Simulation summary

reaction Al(CH3CH(CH2)CH3)(acac)* → Al(CH3CH(CH2)CH3)* + acac* on Al-terminated Ni2Al3(10-11), acac: acetylacetonate; rev-vdW-DF2 (remark: this method missed its lab check); activation barrier from the adsorbed reactant 1.34 eV
additional tungsten atom in the amorphous Si2N2O matrix, q = 0, mean over supercells; DFT-r2SCAN (remark: not checked against measurements; a learned potential made the glass; a lower path may be missing; the guest binds to a flaw of the glass in some cells); barrier to migrate 10 Å from its lowest site 4.08 eV
amorphous oxide of In and Ga in the atomic ratio 2:1, In atom (bonded to 6 O; 3.67 Å from the defect) (the lower in coupling of 2 such) at an O vacancy (charge 0; the missing O was bonded to 2 In and 1 Ga; nearest metals In at 1.6 Å, Ga at 1.7 Å, In at 2.6 Å, In at 3.3 Å and In at 3.6 Å); LAK on r2SCAN geometries (remark: such values missed their lab check, which had only other elements; a learned potential made the glass; the sign means little, as η is near 1); quadrupole coupling C_Q of ¹¹⁵In 211 MHz
a shorted capacitor of wurtzite Al0.67Sc0.33N (0001) between Ti-ended TiN(111) electrodes, 8 cation planes thick, ordered alloy with zigzag chains of the rarer cation, rock-salt TiN strained to fit the film, abrupt single-domain model, with Al in place of all the outermost cations at its top interface, polarized away from the top interface; PBEsol on r2SCAN+rVV10 geometries (remark: the same calculation in HSE06 missed its lab check; the electrode is strained by up to 5.6%); electron barrier (interface that the polarization points away from) 0.50 eV; electron barrier (interface that the polarization points toward) 1.54 eV; hole barrier (interface that the polarization points away from) 2.50 eV; hole barrier (interface that the polarization points toward) 1.47 eV
Si3H8 adsorbed on Si-terminated C54-TiSi2(111) precovered with 3.9 (Cp) per nm², simulation cell of 1.82 nm² in the surface plane; r2SCAN+rVV10//rev-vdW-DF2 (remark: the same calculation in rev-vdW-DF2 missed its lab check on clean surfaces; it may split as it lands; the layer has a lower arrangement that the search missed); adsorption energy (negative if bound) -0.46 eV
HBr on an AlN(10-10) slab terminated by one NH2 per top Al atom and one H per top N atom, molecularly adsorbed at 1.08 per nm²; rev-vdW-DF2//r2SCAN+rVV10 (remark: not checked against measurements; at best metastable, as a reacted form is lower in r2SCAN+rVV10); adsorption energy (negative if bound) -0.21 eV
amorphous In-Ga-Zn oxide (In:Ga:Zn = 3:1:2), In atom (bonded to 6 O; 3.76 Å from the defect) at an O vacancy holding two H (charge 0; as two H on metals; the missing O was bonded to 2 In, 1 Ga and 1 Zn; nearest metals In at 2.0 Å, In at 2.2 Å, Ga at 2.3 Å, Zn at 2.8 Å and Ga at 3.3 Å); HSE06 on r2SCAN geometries (remark: such values missed their lab check, which had only other elements; a learned potential made the glass; includes a lasting rearrangement of the glass); quadrupole coupling C_Q of ¹¹⁵In -316 MHz
alpha-quartz GeO2 (P3121), Al on Ge's site, net spin 1 μB at charge 0 and 0 μB at charge -1; DFT-r2SCAN (remark: such values missed their lab check); effective phonon energy (charge 0, along the 0/-1 configuration coordinate) 25 meV; relaxation energy (charge -1, from the geometry of charge 0) 0.68 eV; Huang Rhys factor (charge -1, from the geometry of charge 0) 16; effective phonon energy (charge -1, along the 0/-1 configuration coordinate) 32 meV; emission width at 0 K (electron capture at charge 0) 0.47 eV
gaseous IrCp(PH3), name: (cyclopentadienyl)(phosphine)iridium; binary-encounter-Bethe (BEB) theory on G0W0 levels//ωB97X-D3(BJ) (remark: not checked against measurements); total electron-impact ionization cross section at 50 eV 25.9 Å²; total electron-impact ionization cross section at 70 eV 26.5 Å²; total electron-impact ionization cross section at 100 eV 25.2 Å²; total electron-impact ionization cross section at 200 eV 19.5 Å²; total electron-impact ionization cross section at 500 eV 11.2 Å²; total electron-impact ionization cross section at 1000 eV 6.73 Å²
bare Ti(0001), Cl atom (bonded to 3 Ti of the surface) of the adsorbed product of the step WCl5 → WCl4* + Cl*, coverage 0.84 per nm²; r2SCAN ΔSCF on r2SCAN+rVV10 geometries (remark: not checked against measurements; the product may have lower forms); core-level Cl 2p3/2 binding-energy shift (relative to Cl bonded to H in gaseous HCl, after adding the adsorbate-free surface's work function) -3.15 eV; initial-state part of the Cl 2p3/2 shift (relative to Cl bonded to H in gaseous HCl, after adding the adsorbate-free surface's work function) 0.99 eV; final-state (screening) part of the Cl 2p3/2 shift (relative to Cl bonded to H in gaseous HCl, after adding the adsorbate-free surface's work function) -4.14 eV
gas-phase dissociation MnCp(CO)(NH3) → MnCp(NH3) + CO; PBE0-D3(BJ)//ωB97X-D3(BJ) (remark: not checked against measurements; a ground state's spin is unsure); bond dissociation energy at 0 K 1.00 eV
an extra Ti atom in amorphous Si3N4, charge +1, mean over cells; DFT-r2SCAN (remark: a learned potential made the glass; the guest binds to a flaw of the glass in some cells); Bader charge of Ti (at the start of migration) 1.76 e; net spin moment (at the start of migration) 1 μB; distance from Ti to its nearest atom (at the start of migration) 1.95 Å; strain energy of the glass (at the start of migration) 5.26 eV